Compound & Space group & Case & Theory & Result \\
\hline
ZrZnIn₂ & P4/mmm, tetragonal & element: Zr & PBEsol, harmonic & lowest non-acoustic phonon frequency at Γ using the PBEsol functional (negative values denote imaginary modes) 109 cm-1; ω_max(Γ) (PBEsol, no NAC) 210 cm-1; min ωph(q) over cell-doubling q (PBEsol, < 0 if imaginary) 34 cm-1; most negative imaginary-mode wavenumber calculated with the PBEsol functional (0 if none) 0 cm-1; upper edge of the PBEsol phonon spectrum 234 cm-1; ⟨ωph⟩ from PBEsol 129 cm-1 \\
NaLi₂CaF₅ & P4/mmm, tetragonal & - & PBEsol, harmonic & lowest non-acoustic phonon frequency at Γ using the PBEsol functional (negative values denote imaginary modes) -72 cm-1; ω_max(Γ) (PBEsol, no NAC) 573 cm-1; min ωph(q) over cell-doubling q (PBEsol, < 0 if imaginary) -79 cm-1; most negative imaginary-mode wavenumber calculated with the PBEsol functional (0 if none) -79 cm-1; upper edge of the PBEsol phonon spectrum 646 cm-1 \\
Li₂NiH₅ & P4/mmm, tetragonal & - & PBEsol, harmonic & lowest non-acoustic phonon frequency at Γ using the PBEsol functional (negative values denote imaginary modes) 171 cm-1; ω_max(Γ) (PBEsol, no NAC) 1925 cm-1; min ωph(q) over cell-doubling q (PBEsol, < 0 if imaginary) -24 cm-1; most negative imaginary-mode wavenumber calculated with the PBEsol functional (0 if none) -24 cm-1; upper edge of the PBEsol phonon spectrum 1960 cm-1 \\
Ti₂MoGe₂ & P4/mbm, tetragonal & element: Ge & PBEsol, harmonic & lowest non-acoustic phonon frequency at Γ using the PBEsol functional (negative values denote imaginary modes) 102 cm-1; ω_max(Γ) (PBEsol, no NAC) 341 cm-1; min ωph(q) over cell-doubling q (PBEsol, < 0 if imaginary) 86 cm-1; most negative imaginary-mode wavenumber calculated with the PBEsol functional (0 if none) 0 cm-1; upper edge of the PBEsol phonon spectrum 349 cm-1; ⟨ωph⟩ from PBEsol 214 cm-1 \\
CaThTcH₆ & F4̄3m, cubic & - & PBEsol, harmonic & lowest non-acoustic phonon frequency at Γ using the PBEsol functional (negative values denote imaginary modes) 142 cm-1; ω_max(Γ) (PBEsol, no NAC) 1611 cm-1; min ωph(q) over cell-doubling q (PBEsol, < 0 if imaginary) 5 cm-1; most negative imaginary-mode wavenumber calculated with the PBEsol functional (0 if none) 0 cm-1; upper edge of the PBEsol phonon spectrum 1611 cm-1; ⟨ωph⟩ from PBEsol 692 cm-1 \\
ErMg3 & Fm-3m & - & PBEsol, harmonic & lowest non-acoustic phonon frequency at Γ using the PBEsol functional (negative values denote imaginary modes) 159 cm-1; ω_max(Γ) (PBEsol, no NAC) 241 cm-1; min ωph(q) over cell-doubling q (PBEsol, < 0 if imaginary) 47 cm-1; most negative imaginary-mode wavenumber calculated with the PBEsol functional (0 if none) 0 cm-1; upper edge of the PBEsol phonon spectrum 244 cm-1; ⟨ωph⟩ from PBEsol 165 cm-1 \\
Tb2CuO4 & I4/mmm & - & PBEsol, harmonic & lowest non-acoustic phonon frequency at Γ using the PBEsol functional (negative values denote imaginary modes) 104 cm-1; ω_max(Γ) (PBEsol, no NAC) 585 cm-1; min ωph(q) over cell-doubling q (PBEsol, < 0 if imaginary) -122 cm-1; most negative imaginary-mode wavenumber calculated with the PBEsol functional (0 if none) -122 cm-1; upper edge of the PBEsol phonon spectrum 612 cm-1 \\
YbIrH₃ & Pm3̄m, cubic & element: Ir & PBEsol, harmonic & lowest non-acoustic phonon frequency at Γ using the PBEsol functional (negative values denote imaginary modes) 85 cm-1; ω_max(Γ) (PBEsol, no NAC) 1216 cm-1; min ωph(q) over cell-doubling q (PBEsol, < 0 if imaginary) 55 cm-1; most negative imaginary-mode wavenumber calculated with the PBEsol functional (0 if none) 0 cm-1; upper edge of the PBEsol phonon spectrum 1524 cm-1; ⟨ωph⟩ from PBEsol 561 cm-1 \\